We ran DFT (r2SCAN) on NaLa$_2$TaO$_6$ (space group P2$_1$/c, no. 14) and found that its calculated VBM–CBM gap is 4.55 eV.
In experiments on Na2MoO4 (Fd-3m), the optical gap is 4.57 eV (absorption edge from [F(R)hv]^2 plot, UV-Vis diffuse reflectance). When alpha-Na$_2$MoO$_4$ is calculated with an optimally tuned hybrid with spin-orbit coupling, the calculated VBM–CBM gap is 7.25 eV.